First-principles data

Q: What does r2SCAN+rVV10 give for Mn3RuGaSb5 (R3m) (remark: the magnetic order is undecided)?
A: The magnetic moment is 0.00 μB per atom.

Q: What does r²SCAN give for MgNb₂N₄ (C2/m)?
A: The density is 5.28 g/cm³ and the cohesive energy is 5.90 eV/atom.

Task: estimate the HSE result for Ba₃PbPo₃Te (Pm3̄m) (remark: without spin-orbit coupling).
Answer: computed band gap 1.46 eV

Q: What does r2SCAN+rVV10 give for Cu₂As (Fm3̄m)?
A: The density is 7.49 g/cm³, the cohesive energy is 3.76 eV/atom and the states at Fermi level is 0.376 per eV per atom.

Q: What does the learned potential PET-OMATPES, at its own relaxed structure and not DFT's give for TiCo₅Bi (P2₁/m)?
A: The volume in a learned potential, at its own relaxed structure is 13.60 Å³ per atom, the formation energy in a learned potential, at its own relaxed structures is -0.018 eV per atom and the energy above rivals in a learned potential, at its own relaxed structures is 104 meV per atom.

Q: What does r²SCAN give for Mn2Fe2O7 (Fd-3m)?
A: The density is 5.29 g/cm³, the energy above competing phases is 125 meV/atom and the cohesive energy is 4.98 eV/atom.

Q: What does r²SCAN give for Ga₅C (C2/m)?
A: The formation energy is 0.03 eV per atom.

Q: What does HSE06, with r2SCAN's spin-orbit correction give for Ba4P2S (I-42d) (light: lamp, lifetime: 1, gap: HSE06, bands: semilocal)?
A: The computed band gap in the cell is 1.89 eV.

Q: What does r2SCAN+U give for Cu₂MnFeO₄ (P1̄)?
A: The formation energy is -1.38 eV per atom.

Task: estimate the r²SCAN result for Mo4O5 (I41/amd).
Answer: volume 11.8 Å³ per atom

Task: estimate the HSE result for Fr₅InTe₄ (I222).
Answer: computed band gap 2.14 eV

Task: estimate the r²SCAN result for Ta4V5B8 (I4/m).
Answer: formation energy -0.78 eV per atom

Q: What does r²SCAN give for SrCa₂BiN (P4/mmm)?
A: The magnetic moment is 0.00 μB per atom.

Q: What does HSE give for Na₂Se₂O₇ (P1̄)?
A: The computed band gap is 5.30 eV.

Task: estimate the r²SCAN result for W₃Pb (Pmmn).
Answer: volume 19.7 Å³ per atom

Q: What does GGA-PBEsol give for LaYFe2Rh2GeSi3 (P4mm)?
A: The computed band gap is 0.00 eV.

Q: What does r²SCAN give for Nb₂MnAl₅ (P4/nmm)?
A: The magnetic moment is 0.00 μB per atom.

Q: What does GGA-PBEsol give for TaAs (P-6m2)?
A: The formation energy is -0.61 eV per atom.

Task: estimate the r²SCAN result for AlNb₃O₆ (R3m).
Answer: formation energy -2.69 eV per atom

Q: What does r²SCAN give for WCuSi2 (I4/mmm)?
A: The volume is 13.1 Å³ per atom.

As measured, CaCO3 (calcite, R-3c) has a bulk modulus of 69 GPa (298 K).
Task: estimate the r²SCAN result for CaCO3 (C2/c).
Answer: bulk modulus 103 GPa

Q: What does PET-MAD, harmonic, on a structure that the potential relaxed and DFT didn't give for Hf₂SnO₆ (P2₁/c)?
A: The lowest optical phonon at Γ (negative if imaginary) by a learned potential is 31 cm⁻¹, the highest phonon at Γ without the LO shift by a learned potential is 786 cm⁻¹, the lowest phonon among the waves that double the cell (negative if imaginary) by a learned potential is 15 cm⁻¹, the most imaginary phonon (negative, or 0 if there is none) by a learned potential is 0 cm⁻¹, the top of the phonon spectrum by a learned potential is 790 cm⁻¹ and the mean phonon frequency by a learned potential is 371 cm⁻¹.

Task: estimate the r²SCAN result for CrSe (P4/nmm).
Answer: magnetic moment 0.00 μB per atom

Task: estimate the HSE result for B₂CO (Pmn2₁).
Answer: computed band gap 2.67 eV